First-principles data

Within r2SCAN meta-GGA, the CaBa2O2F2(103) surface (I4/mmm, tetragonal) (half a plane of O termination above F) is found to have an outer atoms move out from slab middle (O) of -0.25 Å.